Calculated properties

crystal  case  theory  remark  result
PH$_3$ on the α-cristobalite SiO$_2$(101) facet with 4.9 F atoms per nm²  coverage 0.61 per nm², intact  HSE06-D3//r²SCAN+rVV10  not checked against measurements  adsorption energy (negative if bound) -0.28 eV
GaCl3 adsorbed on bare TiN(100)  coverage 0.86 per nm², intact  r²SCAN+rVV10  this method missed its lab check; partly dissociated, with a bond stretched by over 18%; counts from the monomer, though the vapour can be largely dimers; at best metastable, as a reacted form is lower in r2SCAN+rVV10  adsorption energy (negative if bound) -3.26 eV
N$_2$O adsorbed on the bare (110) facet of Ta  coverage 0.81 per nm², intact  rev-vdW-DF2  the same calculation in r2SCAN+rVV10 missed its lab check; at best metastable, as a reacted form is lower in r2SCAN+rVV10  adsorption energy (negative if bound) -3.48 eV
Al(N(CH3)2)2F adsorbed on Al-terminated γ-TiAl(110)  -  rev-vdW-DF2  this method missed its lab check  adsorption energy (negative if bound) -2.91 eV; formation energy (against Al(s), CH4(g), NH3(g), HF(g) and H2(g)) -0.94 eV
NH3 adsorbed on Si/Ti-terminated Ti5Si3(0001)  -  RPBE//rev-vdW-DF2  the same calculation in rev-vdW-DF2 missed its lab check; the program warned about an electronic state  adsorption energy (negative if bound) -0.83 eV
H$_2$ over fluorinated rutile TiO$_2$(110) bearing F at 5.2 nm⁻² in terminal and 5.2 nm⁻² in bridging sites  coverage 0.87 per nm², intact  rev-vdW-DF2//r²SCAN+rVV10  not checked against measurements; depends on the slab's thickness; the surface is metastable, as it has a lower form  adsorption energy (negative if bound) -0.05 eV
HI on the Ni/Si-terminated NiSi(010) surface (b < a < c setting)  -  rev-vdW-DF2  this method missed its lab check  adsorption energy (negative if bound) -0.43 eV
adsorbed HCl on Ru(0001) with preadsorbed Cl at 7.9 atoms/nm²  1.02 nm² cell  RPBE//rev-vdW-DF2  the same calculation in rev-vdW-DF2 missed its lab check on clean surfaces  adsorption energy (negative if bound) 0.08 eV
HCl adsorbed on AlN(10-10), with one F on each top Al and one H on each top N  coverage 1.08 per nm², intact  HSE06-D3//r²SCAN+rVV10  not checked against measurements  adsorption energy (negative if bound) -0.44 eV
NH$_3$ on clean tetragonal SrTiO$_3$(001) with an outermost TiO$_2$ layer  coverage 0.83 per nm², intact  RPBE-D3//r²SCAN+rVV10  the real surface's reconstruction is left out  adsorption energy (negative if bound) -1.05 eV
Mo(CO)6 adsorbed on the clean m-HfO2(-111) surface  molecular adsorbate, areal density 0.76 nm⁻²  RPA+rSE@PBEsol//r²SCAN+rVV10  not checked against measurements  adsorption energy (negative if bound) -1.33 eV
SiMeCl3 adsorbed on bare Mo(110)  coverage 0.89 per nm², intact  rev-vdW-DF2  the same calculation in r2SCAN+rVV10 missed its lab check; at best metastable, as a reacted form is lower in r2SCAN+rVV10  adsorption energy (negative if bound) -0.70 eV
MeOH adsorbed on Ge(100)-(2×1), with one OH and one H on each dimer, and every OH on the same side of the row  coverage 0.78 per nm², intact  r²SCAN+rVV10  not checked against measurements  adsorption energy (negative if bound) -0.78 eV
atomic I adsorbed on Rh(111) precovered with 6.0 I per nm²  1.01 nm² cell  optB88-vdW//rev-vdW-DF2  the same calculation in rev-vdW-DF2 missed its lab check on clean surfaces  adsorption energy (negative if bound) -2.30 eV; change in adsorption energy from the clean surface (positive if weaker) 1.01 eV
tBuOH adsorbed on bare C54-TiSi2(001)  coverage 0.64 per nm², intact  r²SCAN+rVV10  not checked against measurements; the thin slab distorts; the surface is metastable, as it has a lower form  adsorption energy (negative if bound) -1.28 eV
H2 adsorbed on amorphous Al2O3 with 7.2 OH per nm²  coverage 0.90 per nm², intact  RPBE-D3//r²SCAN+rVV10  not checked against measurements; one small patch, and a learned potential made the glass; the surface is metastable, as it has a lower form  adsorption energy (negative if bound) -0.13 eV